Simulation summary

1. a-In–Ga–Zn–O with cation ratio In:Ga:Zn = 1:4:1, O atom (bonded to 2 In and 2 Ga; 2.46 Å from the defect) at an O vacancy (charge 0; the missing O was bonded to 1 In and 2 Ga; nearest metals Ga at 1.3 Å, Ga at 1.7 Å, In at 2.5 Å, Ga at 3.1 Å and Ga at 3.4 Å): r2SCAN meta-GGA (remark: not checked against measurements; a learned potential made the glass; with the core hole its sign may differ) initial-state O 1s core-level binding energy shift relative to the O average in the defect-free film 0.03 eV, O 1s binding energy shift in the initial-state approximation, relative to the same atom without the defect 0.28 eV
2. a-In–Ga–Zn–O with cation ratio In:Ga:Zn = 1:1:4, O atom (bonded to 1 Ga and 3 Zn; 3.12 Å from the defect) at an O vacancy holding one H (charge +1; as H on metal; the missing O was bonded to 1 In and 3 Zn; nearest metals Zn at 1.9 Å, Zn at 1.9 Å, Zn at 1.9 Å, In at 2.4 Å and Zn at 3.4 Å): r2SCAN meta-GGA (remark: not checked against measurements; a learned potential made the glass; without the cell's charged background, about 0.2 eV higher per unit of positive charge; with the core hole its sign may differ) initial-state O 1s core-level binding energy shift relative to the O average in the defect-free film -0.17 eV, O 1s binding energy shift in the initial-state approximation, relative to the same atom without the defect 0.13 eV
3. amorphous In2O3, O atom (bonded to 3 In; 2.77 Å from the defect) at an O vacancy holding two H (charge 0; as two H on metals; the missing O was bonded to 4 In; nearest metals In at 2.1 Å, In at 2.4 Å, In at 2.7 Å, In at 2.8 Å and In at 3.5 Å): r2SCAN meta-GGA (remark: not checked against measurements; a learned potential made the glass; includes a lasting rearrangement of the glass; with the core hole its sign may differ) initial-state O 1s core-level binding energy shift relative to the O average in the defect-free film -0.12 eV, O 1s binding energy shift in the initial-state approximation, relative to the same atom without the defect -0.12 eV
4. amorphous InGaZnO₄, O atom (bonded to 2 In and 1 Ga; 3.08 Å from the defect) at interstitial H (charge +1; as a hydroxyl; nearest metals Ga at 2.5 Å, In at 2.6 Å, In at 2.8 Å, Zn at 2.8 Å and Ga at 2.8 Å): r2SCAN meta-GGA (remark: not checked against measurements; a learned potential made the glass; without the cell's charged background, about 0.2 eV higher per unit of positive charge; with the core hole its sign may differ) initial-state O 1s core-level binding energy shift relative to the O average in the defect-free film -0.14 eV, O 1s binding energy shift in the initial-state approximation, relative to the same atom without the defect 0.39 eV
5. amorphous Ga₂O₃, O atom (bonded to 3 Ga; 2.74 Å from the defect) at an O vacancy holding one H (charge -1; as H on metal; the missing O was bonded to 3 Ga; nearest metals Ga at 1.3 Å, Ga at 1.6 Å, Ga at 2.6 Å, Ga at 3.5 Å and Ga at 3.5 Å): r2SCAN meta-GGA (remark: not checked against measurements; a learned potential made the glass; metals trap two of the electrons, and in HSE06 such forms are almost never as stable as charge +1; without the cell's charged background, about 0.2 eV higher per unit of positive charge; with the core hole its sign may differ) initial-state O 1s core-level binding energy shift relative to the O average in the defect-free film 0.19 eV, O 1s binding energy shift in the initial-state approximation, relative to the same atom without the defect 0.48 eV
6. a-In–Ga–Zn–O with cation ratio In:Ga:Zn = 1:3:6, O atom (bonded to 4 Zn; 3.33 Å from the defect) at interstitial H (charge +1; as a hydroxyl; nearest metals Zn at 2.4 Å, Zn at 2.5 Å, Zn at 2.5 Å, Zn at 2.6 Å and Ga at 2.8 Å): r2SCAN meta-GGA (remark: not checked against measurements; a learned potential made the glass; without the cell's charged background, about 0.2 eV higher per unit of positive charge; with the core hole its sign may differ) initial-state O 1s core-level binding energy shift relative to the O average in the defect-free film 0.10 eV, O 1s binding energy shift in the initial-state approximation, relative to the same atom without the defect 0.16 eV
7. a-In–Ga–Zn–O with cation ratio In:Ga:Zn = 5:1:6, O atom (bonded to 1 In and 3 Zn; 3.63 Å from the defect) at interstitial H (charge +1; as a hydroxyl; nearest metals Zn at 2.3 Å, Zn at 2.5 Å, In at 2.5 Å, In at 2.7 Å and In at 2.9 Å): r2SCAN meta-GGA (remark: not checked against measurements; a learned potential made the glass; without the cell's charged background, about 0.2 eV higher per unit of positive charge; with the core hole its sign may differ) initial-state O 1s core-level binding energy shift relative to the O average in the defect-free film 0.00 eV, O 1s binding energy shift in the initial-state approximation, relative to the same atom without the defect 0.16 eV
8. amorphous In-Ga-Zn oxide (In:Ga:Zn = 1:2:1), O atom (bonded to 1 Ga and 2 Zn; 3.42 Å from the defect) at interstitial H (charge -1; as H on metal; nearest metals Zn at 1.6 Å, In at 2.2 Å, Ga at 2.2 Å, Ga at 3.3 Å and Zn at 3.6 Å): r2SCAN meta-GGA (remark: not checked against measurements; a learned potential made the glass; usually not the lowest form at this charge; includes a lasting rearrangement of the glass; without the cell's charged background, about 0.2 eV higher per unit of positive charge; with the core hole its sign may differ) initial-state O 1s core-level binding energy shift relative to the O average in the defect-free film 0.00 eV, O 1s binding energy shift in the initial-state approximation, relative to the same atom without the defect 0.19 eV
9. non-crystalline In-Zn oxide of metal composition In:Zn = 2:1, O atom (bonded to 3 In and 1 Zn; 2.73 Å from the defect) at an O vacancy (charge +2; the missing O was bonded to 3 In; nearest metals In at 2.1 Å, In at 2.6 Å, In at 3.4 Å, In at 3.5 Å and In at 3.5 Å): r2SCAN meta-GGA (remark: not checked against measurements; a learned potential made the glass; without the cell's charged background, about 0.2 eV higher per unit of positive charge; with the core hole its sign may differ) initial-state O 1s core-level binding energy shift relative to the O average in the defect-free film 0.70 eV, O 1s binding energy shift in the initial-state approximation, relative to the same atom without the defect 0.27 eV
10. a-In–Ga–Zn–O with cation ratio In:Ga:Zn = 2:1:1, O atom (bonded to 4 In; 3.08 Å from the defect) at an O vacancy holding two H (charge +2; as one H on metal and a hydroxyl; the missing O was bonded to 3 In and 1 Zn; nearest metals Zn at 1.8 Å, In at 2.1 Å, In at 2.4 Å, In at 2.4 Å and Ga at 3.8 Å): r2SCAN meta-GGA (remark: not checked against measurements; a learned potential made the glass; without the cell's charged background, about 0.2 eV higher per unit of positive charge; with the core hole its sign may differ) initial-state O 1s core-level binding energy shift relative to the O average in the defect-free film 0.25 eV, O 1s binding energy shift in the initial-state approximation, relative to the same atom without the defect 0.18 eV
11. non-crystalline In-Zn oxide of metal composition In:Zn = 1:1, O atom (bonded to 1 In and 3 Zn; 3.38 Å from the defect) at interstitial H (charge -1; as a hydroxyl; nearest metals Zn at 2.5 Å, Zn at 2.5 Å, Zn at 2.6 Å, In at 2.6 Å and In at 2.6 Å): r2SCAN meta-GGA (remark: not checked against measurements; a learned potential made the glass; metals trap two of the electrons, and in HSE06 such forms are almost never as stable as charge +1; without the cell's charged background, about 0.2 eV higher per unit of positive charge; with the core hole its sign may differ) initial-state O 1s core-level binding energy shift relative to the O average in the defect-free film -0.28 eV, O 1s binding energy shift in the initial-state approximation, relative to the same atom without the defect -0.40 eV
12. a-In–Ga–Zn–O with cation ratio In:Ga:Zn = 2:2:1, O atom (of a hydroxyl; neighbours Zn at 2.07 Å (which has 4 O), In at 2.22 Å (5 O), In at 2.32 Å (6 O); H at 0.969 Å; 0.97 Å from the defect) at interstitial H (charge -1; as a hydroxyl; nearest metals Zn at 2.4 Å, Zn at 2.5 Å, In at 2.8 Å, In at 2.9 Å and In at 2.9 Å): r2SCAN meta-GGA (remark: not checked against measurements; a learned potential made the glass; metals trap two of the electrons, and in HSE06 such forms are almost never as stable as charge +1; includes a lasting rearrangement of the glass; without the cell's charged background, about 0.2 eV higher per unit of positive charge; with the core hole its sign may differ) initial-state O 1s core-level binding energy shift relative to the O average in the defect-free film 0.42 eV, O 1s binding energy shift in the initial-state approximation, relative to the same atom without the defect 0.52 eV